DFT results

According to PBE0, Zn2SiGeP4 (I-4) (remark: doubtful: it includes the strain energy of another functional's geometry) has an energy of mixing from ZnGeP2 and ZnSiP2 in the I-42d structure of 0.097 meV/atom.